When bismuth replacing titanium (Bi_Ti) in NiCr2TiO6 (No. 146) (on 1 of 4 sublattice sites) is calculated with r2SCAN meta-GGA, the substitution energy is 7.69 eV.
We ran HSE06 hybrid DFT on gold replacing palladium (Au_Pd) in Rh2Pd (No. 164) (on 1 of 9 sublattice sites) and found that its substitution energy is 0.20 eV.
We ran r2SCAN meta-GGA on Co substituting for Pt (14-fold site) in CaSc2Pt3 (P4/mmm) (1 in 12) and found that its substitution energy is 2.33 eV.
We ran rVV10 on niobium replacing titanium (Nb_Ti) in Hf4TiS10 (No. 164) (on 1 of 4 sublattice sites) (remark: doubtful) and found that its substitution energy is 0.93 eV.
We ran r2SCAN meta-GGA on Na substituting for Ge (site 2 of 2) in Ge3N4 (P31c) (1 in 12) and found that its substitution energy is 6.31 eV.
When Bi substituting for Te (site 4 of 4) in Cd5HgS2Te4 (P3m1) (1 in 12) is calculated with DFT (PBEsol), the substitution energy is 1.61 eV.
When antimony replacing copper (Sb_Cu) (site 1 of 2) in kesterite Cu2ZnSnSe4 (on 1 of 8 sublattice sites) is calculated with DFT-LDA (remark: doubtful: it includes the strain energy of another functional's geometry), the substitution energy is 1.91 eV.
When copper replacing cadmium (Cu_Cd) (site 1 of 3) in Cd3HgZnS5 (No. 1) (on 1 of 9 sublattice sites) is calculated with DFT (PBEsol), the substitution energy is 1.32 eV.